Calculated properties

* MnRu5Co6 [Cmmm, No. 65]: PBEsol magnetic moment 0.1 μB per atom
* Hf2S3Se [R3m, No. 160]: r2SCAN (remark: doubtful: it includes the strain energy of another functional's geometry) formation energy -1.5 eV per atom
* BaCa2Zn2CdSn [R3m]: optB88-vdW volume 29 Å³ per atom
* LiLa2FeO6 [R-3, No. 148], ε_[0001] = +1.5%, uniaxial: HSE06 (remark: not the ground state) mean transverse strain -0.399 %
* CdGa3 [Cmmm], +2% uniaxial strain along [010]: BEEF-vdW volume 21 Å³ per atom
* Magnéli phase V9O17, ε_biax = +1.5% in the (001) plane: PBEsol density of states within about 0.4 eV of the Fermi level 0.547 states/eV per atom, spin polarisation near the Fermi level 74.20 %, largest spin moment on one atom 1.072 μB
* SmAg2Zn [C2/c, No. 15]: HSE06 magnetic moment 1.5 μB per atom
* Ag3AsO4 [P-43n, No. 218]: PBEsol density of states within about 0.4 eV of the Fermi level 0.318 states/eV per atom
* NaCl-type SnSe, +2.25% (111) biaxial strain, out-of-plane dimension fixed: revM06 energy relative to the unstrained cell 5.073 meV/atom, mean in-plane stress, positive in tension 2.344 GPa
* HfAlGa2 [P4/mmm, No. 123]: PBEsol volume 17 Å³ per atom
* ScCu7O12 [Im-3, No. 204], ε_biax = -1.5% in the (110) plane: SevenNet-l3i5 (machine-learned potential) volume 10 Å³ per atom
* InS [I4/mmm, No. 139], external pressure of 1.5 GPa: HSE06 calculated band gap 0.7 eV; vs observed: InS (β, orthorhombic, Pnnm) at ambient pressure: band gap = 2.07 eV (indirect)
* chalcopyrite MgGeAs2, external pressure of 2 GPa: AK13 calculated band gap 1.9 eV
* La2FeAlO6 [C2/m], +2% biaxial strain in the (001) plane: MACE-MPA-0 (machine-learned potential) volume 12 Å³ per atom
* Sc2PAlO6 [R3, No. 146]: HSE06 calculated smallest direct gap 4.348 eV
* La8Hg2Ag [C2/m]: r2SCAN mean distance from the Hg site to its 7 nearest neighbours 3.274 Å